DFT results

1. gaseous SiHClBrI, name: bromochloroiodosilane: binary-encounter-Bethe (BEB) theory on Hartree-Fock orbitals with an ωB97M-V threshold (remark: not checked against measurements) ionization rate constant Kiz for Maxwellian electrons at Te = 2 eV 4.3e-16 m³/s, ionization rate constant Kiz for Maxwellian electrons at Te = 3 eV 3.6e-15 m³/s, ionization rate constant Kiz for Maxwellian electrons at Te = 5 eV 2.3e-14 m³/s, ionization rate constant Kiz for Maxwellian electrons at Te = 10 eV 1.2e-13 m³/s
2. gaseous SeCl2, name: selenium dichloride: binary-encounter-Bethe (BEB) theory on Hartree-Fock orbitals with an ωB97M-V threshold (remark: not checked against measurements) ionization rate constant Kiz for Maxwellian electrons at Te = 2 eV 3e-16 m³/s, ionization rate constant Kiz for Maxwellian electrons at Te = 3 eV 2.3e-15 m³/s, ionization rate constant Kiz for Maxwellian electrons at Te = 5 eV 1.5e-14 m³/s, ionization rate constant Kiz for Maxwellian electrons at Te = 10 eV 7.4e-14 m³/s
3. gaseous CrMe2, name: dimethylchromium: binary-encounter-Bethe (BEB) theory on Hartree-Fock orbitals with an ωB97M-V threshold (remark: not checked against measurements; its ionization threshold is unsure; Hartree-Fock's electronic state may differ from DFT's) ionization rate constant Kiz for Maxwellian electrons at Te = 2 eV 4.5e-16 m³/s, ionization rate constant Kiz for Maxwellian electrons at Te = 3 eV 3e-15 m³/s, ionization rate constant Kiz for Maxwellian electrons at Te = 5 eV 1.7e-14 m³/s, ionization rate constant Kiz for Maxwellian electrons at Te = 10 eV 7.8e-14 m³/s
4. gaseous c-Si5H10, name: cyclopentasilane: binary-encounter-Bethe (BEB) theory on Hartree-Fock orbitals with an ωB97M-V threshold (remark: not checked against measurements) ionization rate constant Kiz for Maxwellian electrons at Te = 2 eV 6.9e-16 m³/s, ionization rate constant Kiz for Maxwellian electrons at Te = 3 eV 5.5e-15 m³/s, ionization rate constant Kiz for Maxwellian electrons at Te = 5 eV 3.4e-14 m³/s, ionization rate constant Kiz for Maxwellian electrons at Te = 10 eV 1.6e-13 m³/s
5. gaseous SOF, name: fluorooxosulfur: binary-encounter-Bethe (BEB) theory on Hartree-Fock orbitals with an ωB97M-V threshold (remark: not checked against measurements) ionization rate constant Kiz for Maxwellian electrons at Te = 2 eV 5.8e-17 m³/s, ionization rate constant Kiz for Maxwellian electrons at Te = 3 eV 5.1e-16 m³/s, ionization rate constant Kiz for Maxwellian electrons at Te = 5 eV 3.9e-15 m³/s, ionization rate constant Kiz for Maxwellian electrons at Te = 10 eV 2.4e-14 m³/s
6. gaseous MoMeF2, name: difluoro(methyl)molybdenum: binary-encounter-Bethe (BEB) theory on Hartree-Fock orbitals with an ωB97M-V threshold (remark: not checked against measurements; Hartree-Fock's electronic state may differ from DFT's) ionization rate constant Kiz for Maxwellian electrons at Te = 2 eV 1.7e-16 m³/s, ionization rate constant Kiz for Maxwellian electrons at Te = 3 eV 1.4e-15 m³/s, ionization rate constant Kiz for Maxwellian electrons at Te = 5 eV 9.2e-15 m³/s, ionization rate constant Kiz for Maxwellian electrons at Te = 10 eV 5.3e-14 m³/s
7. gaseous GeCl2(OH), name: dichloro(hydroxo)germanium: binary-encounter-Bethe (BEB) theory on Hartree-Fock orbitals with an ωB97M-V threshold (remark: not checked against measurements) ionization rate constant Kiz for Maxwellian electrons at Te = 2 eV 1.8e-16 m³/s, ionization rate constant Kiz for Maxwellian electrons at Te = 3 eV 1.7e-15 m³/s, ionization rate constant Kiz for Maxwellian electrons at Te = 5 eV 1.2e-14 m³/s, ionization rate constant Kiz for Maxwellian electrons at Te = 10 eV 6.9e-14 m³/s
8. gaseous WBr3, name: tungsten tribromide: binary-encounter-Bethe (BEB) theory on Hartree-Fock orbitals with an ωB97M-V threshold (remark: not checked against measurements; Hartree-Fock's electronic state may differ from DFT's) ionization rate constant Kiz for Maxwellian electrons at Te = 2 eV 6e-16 m³/s, ionization rate constant Kiz for Maxwellian electrons at Te = 3 eV 4.4e-15 m³/s, ionization rate constant Kiz for Maxwellian electrons at Te = 5 eV 2.7e-14 m³/s, ionization rate constant Kiz for Maxwellian electrons at Te = 10 eV 1.3e-13 m³/s
9. gaseous SiH2(OSiH3), name: dihydrido(siloxo)silicon: binary-encounter-Bethe (BEB) theory on Hartree-Fock orbitals with an ωB97M-V threshold (remark: not checked against measurements) ionization rate constant Kiz for Maxwellian electrons at Te = 2 eV 3.4e-16 m³/s, ionization rate constant Kiz for Maxwellian electrons at Te = 3 eV 2.3e-15 m³/s, ionization rate constant Kiz for Maxwellian electrons at Te = 5 eV 1.3e-14 m³/s, ionization rate constant Kiz for Maxwellian electrons at Te = 10 eV 6.6e-14 m³/s
10. gaseous H2O, name: water: binary-encounter-Bethe (BEB) theory on Hartree-Fock orbitals with an ωB97M-V threshold (remark: not checked against measurements) ionization rate constant Kiz for Maxwellian electrons at Te = 2 eV 1.6e-17 m³/s, ionization rate constant Kiz for Maxwellian electrons at Te = 3 eV 2e-16 m³/s, ionization rate constant Kiz for Maxwellian electrons at Te = 5 eV 1.8e-15 m³/s, ionization rate constant Kiz for Maxwellian electrons at Te = 10 eV 1.2e-14 m³/s
11. gaseous TiF4(AsH3), name: (arsine)tetrafluorotitanium: binary-encounter-Bethe (BEB) theory on Hartree-Fock orbitals with an ωB97M-V threshold (remark: not checked against measurements; Hartree-Fock's electronic state may differ from DFT's) ionization rate constant Kiz for Maxwellian electrons at Te = 2 eV 8.6e-17 m³/s, ionization rate constant Kiz for Maxwellian electrons at Te = 3 eV 9.2e-16 m³/s, ionization rate constant Kiz for Maxwellian electrons at Te = 5 eV 7.9e-15 m³/s, ionization rate constant Kiz for Maxwellian electrons at Te = 10 eV 5.3e-14 m³/s
12. gaseous SnF3, name: tin trifluoride: binary-encounter-Bethe (BEB) theory on Hartree-Fock orbitals with an ωB97M-V threshold (remark: not checked against measurements) ionization rate constant Kiz for Maxwellian electrons at Te = 2 eV 3.1e-17 m³/s, ionization rate constant Kiz for Maxwellian electrons at Te = 3 eV 3.5e-16 m³/s, ionization rate constant Kiz for Maxwellian electrons at Te = 5 eV 3.4e-15 m³/s, ionization rate constant Kiz for Maxwellian electrons at Te = 10 eV 2.5e-14 m³/s
13. gaseous PO2(OH), name: hydroxodioxophosphorus: binary-encounter-Bethe (BEB) theory on Hartree-Fock orbitals with an ωB97M-V threshold (remark: not checked against measurements) ionization rate constant Kiz for Maxwellian electrons at Te = 2 eV 4e-17 m³/s, ionization rate constant Kiz for Maxwellian electrons at Te = 3 eV 5e-16 m³/s, ionization rate constant Kiz for Maxwellian electrons at Te = 5 eV 4.6e-15 m³/s, ionization rate constant Kiz for Maxwellian electrons at Te = 10 eV 3.2e-14 m³/s
14. gaseous RhMeCl, name: chloro(methyl)rhodium: binary-encounter-Bethe (BEB) theory on Hartree-Fock orbitals with an ωB97M-V threshold (remark: not checked against measurements; Hartree-Fock's electronic state may differ from DFT's) ionization rate constant Kiz for Maxwellian electrons at Te = 2 eV 4.1e-16 m³/s, ionization rate constant Kiz for Maxwellian electrons at Te = 3 eV 3e-15 m³/s, ionization rate constant Kiz for Maxwellian electrons at Te = 5 eV 1.8e-14 m³/s, ionization rate constant Kiz for Maxwellian electrons at Te = 10 eV 8.8e-14 m³/s
15. gaseous TeH(tBu), name: (tert-butyl)hydridotellurium: binary-encounter-Bethe (BEB) theory on Hartree-Fock orbitals with an ωB97M-V threshold (remark: not checked against measurements) ionization rate constant Kiz for Maxwellian electrons at Te = 2 eV 9e-16 m³/s, ionization rate constant Kiz for Maxwellian electrons at Te = 3 eV 5.4e-15 m³/s, ionization rate constant Kiz for Maxwellian electrons at Te = 5 eV 2.8e-14 m³/s, ionization rate constant Kiz for Maxwellian electrons at Te = 10 eV 1.3e-13 m³/s
16. gaseous TaCl4Br, name: bromotetrachlorotantalum: binary-encounter-Bethe (BEB) theory on Hartree-Fock orbitals with an ωB97M-V threshold (remark: not checked against measurements; Hartree-Fock's electronic state may differ from DFT's) ionization rate constant Kiz for Maxwellian electrons at Te = 2 eV 2.6e-16 m³/s, ionization rate constant Kiz for Maxwellian electrons at Te = 3 eV 2.8e-15 m³/s, ionization rate constant Kiz for Maxwellian electrons at Te = 5 eV 2.2e-14 m³/s, ionization rate constant Kiz for Maxwellian electrons at Te = 10 eV 1.3e-13 m³/s
17. gaseous SeHF, name: fluorohydridoselenium: binary-encounter-Bethe (BEB) theory on Hartree-Fock orbitals with an ωB97M-V threshold (remark: not checked against measurements) ionization rate constant Kiz for Maxwellian electrons at Te = 2 eV 1.6e-16 m³/s, ionization rate constant Kiz for Maxwellian electrons at Te = 3 eV 1.2e-15 m³/s, ionization rate constant Kiz for Maxwellian electrons at Te = 5 eV 7.2e-15 m³/s, ionization rate constant Kiz for Maxwellian electrons at Te = 10 eV 3.5e-14 m³/s
18. gaseous ZrH2Cl2, name: dichlorodihydridozirconium: binary-encounter-Bethe (BEB) theory on Hartree-Fock orbitals with an ωB97M-V threshold (remark: not checked against measurements; Hartree-Fock's electronic state may differ from DFT's) ionization rate constant Kiz for Maxwellian electrons at Te = 2 eV 1.7e-16 m³/s, ionization rate constant Kiz for Maxwellian electrons at Te = 3 eV 1.8e-15 m³/s, ionization rate constant Kiz for Maxwellian electrons at Te = 5 eV 1.4e-14 m³/s, ionization rate constant Kiz for Maxwellian electrons at Te = 10 eV 7.7e-14 m³/s
19. gaseous HfCp2(OH)2, name: bis(cyclopentadienyl)dihydroxohafnium: binary-encounter-Bethe (BEB) theory on Hartree-Fock orbitals with an ωB97M-V threshold (remark: not checked against measurements; Hartree-Fock's electronic state may differ from DFT's) ionization rate constant Kiz for Maxwellian electrons at Te = 2 eV 9.7e-16 m³/s, ionization rate constant Kiz for Maxwellian electrons at Te = 3 eV 6.6e-15 m³/s, ionization rate constant Kiz for Maxwellian electrons at Te = 5 eV 3.9e-14 m³/s, ionization rate constant Kiz for Maxwellian electrons at Te = 10 eV 1.9e-13 m³/s
20. gaseous AgCl(CNMe), name: chloro(methyl isocyanide)silver: binary-encounter-Bethe (BEB) theory on Hartree-Fock orbitals with an ωB97M-V threshold (remark: not checked against measurements; Hartree-Fock's electronic state may differ from DFT's) ionization rate constant Kiz for Maxwellian electrons at Te = 2 eV 5.9e-16 m³/s, ionization rate constant Kiz for Maxwellian electrons at Te = 3 eV 4e-15 m³/s, ionization rate constant Kiz for Maxwellian electrons at Te = 5 eV 2.2e-14 m³/s, ionization rate constant Kiz for Maxwellian electrons at Te = 10 eV 1e-13 m³/s
21. gaseous Te2, name: ditellurium: binary-encounter-Bethe (BEB) theory on Hartree-Fock orbitals with an ωB97M-V threshold (remark: not checked against measurements; its ionization threshold is unsure) ionization rate constant Kiz for Maxwellian electrons at Te = 2 eV 1.5e-15 m³/s, ionization rate constant Kiz for Maxwellian electrons at Te = 3 eV 8e-15 m³/s, ionization rate constant Kiz for Maxwellian electrons at Te = 5 eV 3.5e-14 m³/s, ionization rate constant Kiz for Maxwellian electrons at Te = 10 eV 1.3e-13 m³/s
22. gaseous InHI, name: hydridoiodoindium: binary-encounter-Bethe (BEB) theory on Hartree-Fock orbitals with an ωB97M-V threshold (remark: not checked against measurements) ionization rate constant Kiz for Maxwellian electrons at Te = 2 eV 7.5e-16 m³/s, ionization rate constant Kiz for Maxwellian electrons at Te = 3 eV 4.7e-15 m³/s, ionization rate constant Kiz for Maxwellian electrons at Te = 5 eV 2.4e-14 m³/s, ionization rate constant Kiz for Maxwellian electrons at Te = 10 eV 9.5e-14 m³/s
23. gaseous GeFBr, name: bromofluorogermylene: binary-encounter-Bethe (BEB) theory on Hartree-Fock orbitals with an ωB97M-V threshold (remark: not checked against measurements) ionization rate constant Kiz for Maxwellian electrons at Te = 2 eV 2.1e-16 m³/s, ionization rate constant Kiz for Maxwellian electrons at Te = 3 eV 1.8e-15 m³/s, ionization rate constant Kiz for Maxwellian electrons at Te = 5 eV 1.2e-14 m³/s, ionization rate constant Kiz for Maxwellian electrons at Te = 10 eV 5.9e-14 m³/s
24. gaseous GeCl4(NH3), name: amminetetrachlorogermanium: binary-encounter-Bethe (BEB) theory on Hartree-Fock orbitals with an ωB97M-V threshold (remark: not checked against measurements) ionization rate constant Kiz for Maxwellian electrons at Te = 2 eV 3e-16 m³/s, ionization rate constant Kiz for Maxwellian electrons at Te = 3 eV 3e-15 m³/s, ionization rate constant Kiz for Maxwellian electrons at Te = 5 eV 2.2e-14 m³/s, ionization rate constant Kiz for Maxwellian electrons at Te = 10 eV 1.2e-13 m³/s
25. gaseous IrCp(NCMe), name: (acetonitrile)(cyclopentadienyl)iridium: binary-encounter-Bethe (BEB) theory on Hartree-Fock orbitals with an ωB97M-V threshold (remark: not checked against measurements; Hartree-Fock's electronic state may differ from DFT's) ionization rate constant Kiz for Maxwellian electrons at Te = 2 eV 3.2e-15 m³/s, ionization rate constant Kiz for Maxwellian electrons at Te = 3 eV 1.3e-14 m³/s, ionization rate constant Kiz for Maxwellian electrons at Te = 5 eV 5.5e-14 m³/s, ionization rate constant Kiz for Maxwellian electrons at Te = 10 eV 2.1e-13 m³/s
26. gaseous Zr(SiH3)Cl3, name: trichloro(silyl)zirconium: binary-encounter-Bethe (BEB) theory on Hartree-Fock orbitals with an ωB97M-V threshold (remark: not checked against measurements; Hartree-Fock's electronic state may differ from DFT's) ionization rate constant Kiz for Maxwellian electrons at Te = 2 eV 3.3e-16 m³/s, ionization rate constant Kiz for Maxwellian electrons at Te = 3 eV 3.1e-15 m³/s, ionization rate constant Kiz for Maxwellian electrons at Te = 5 eV 2.2e-14 m³/s, ionization rate constant Kiz for Maxwellian electrons at Te = 10 eV 1.2e-13 m³/s
27. gaseous MgF(OH), name: fluoro(hydroxo)magnesium: binary-encounter-Bethe (BEB) theory on Hartree-Fock orbitals with an ωB97M-V threshold (remark: not checked against measurements) ionization rate constant Kiz for Maxwellian electrons at Te = 2 eV 7.7e-17 m³/s, ionization rate constant Kiz for Maxwellian electrons at Te = 3 eV 7.4e-16 m³/s, ionization rate constant Kiz for Maxwellian electrons at Te = 5 eV 5.5e-15 m³/s, ionization rate constant Kiz for Maxwellian electrons at Te = 10 eV 3.1e-14 m³/s
28. gaseous SiH(NMe2)2, name: bis(dimethylamido)hydridosilicon: binary-encounter-Bethe (BEB) theory on Hartree-Fock orbitals with an ωB97M-V threshold (remark: not checked against measurements) ionization rate constant Kiz for Maxwellian electrons at Te = 2 eV 9.8e-16 m³/s, ionization rate constant Kiz for Maxwellian electrons at Te = 3 eV 5.3e-15 m³/s, ionization rate constant Kiz for Maxwellian electrons at Te = 5 eV 2.8e-14 m³/s, ionization rate constant Kiz for Maxwellian electrons at Te = 10 eV 1.3e-13 m³/s
29. gaseous BCl2(OSiH3), name: dichloro(siloxy)borane: binary-encounter-Bethe (BEB) theory on Hartree-Fock orbitals with an ωB97M-V threshold (remark: not checked against measurements) ionization rate constant Kiz for Maxwellian electrons at Te = 2 eV 1.4e-16 m³/s, ionization rate constant Kiz for Maxwellian electrons at Te = 3 eV 1.6e-15 m³/s, ionization rate constant Kiz for Maxwellian electrons at Te = 5 eV 1.3e-14 m³/s, ionization rate constant Kiz for Maxwellian electrons at Te = 10 eV 7.8e-14 m³/s
30. gaseous Mn(EtCp)2, name: bis(ethylcyclopentadienyl)manganese: binary-encounter-Bethe (BEB) theory on Hartree-Fock orbitals with an ωB97M-V threshold (remark: not checked against measurements; its ionization threshold is unsure; Hartree-Fock's electronic state may differ from DFT's; a ground state's spin is unsure) ionization rate constant Kiz for Maxwellian electrons at Te = 2 eV 2.3e-15 m³/s, ionization rate constant Kiz for Maxwellian electrons at Te = 3 eV 1.1e-14 m³/s, ionization rate constant Kiz for Maxwellian electrons at Te = 5 eV 5.6e-14 m³/s, ionization rate constant Kiz for Maxwellian electrons at Te = 10 eV 2.6e-13 m³/s
31. gaseous HfCl(NH2)3, name: triamidochlorohafnium: binary-encounter-Bethe (BEB) theory on Hartree-Fock orbitals with an ωB97M-V threshold (remark: not checked against measurements; Hartree-Fock's electronic state may differ from DFT's) ionization rate constant Kiz for Maxwellian electrons at Te = 2 eV 3.5e-16 m³/s, ionization rate constant Kiz for Maxwellian electrons at Te = 3 eV 3e-15 m³/s, ionization rate constant Kiz for Maxwellian electrons at Te = 5 eV 2e-14 m³/s, ionization rate constant Kiz for Maxwellian electrons at Te = 10 eV 1e-13 m³/s
32. gaseous Bi(NH2), name: amidobismuth: binary-encounter-Bethe (BEB) theory on Hartree-Fock orbitals with an ωB97M-V threshold (remark: not checked against measurements) ionization rate constant Kiz for Maxwellian electrons at Te = 2 eV 8.7e-16 m³/s, ionization rate constant Kiz for Maxwellian electrons at Te = 3 eV 4.5e-15 m³/s, ionization rate constant Kiz for Maxwellian electrons at Te = 5 eV 2e-14 m³/s, ionization rate constant Kiz for Maxwellian electrons at Te = 10 eV 7.5e-14 m³/s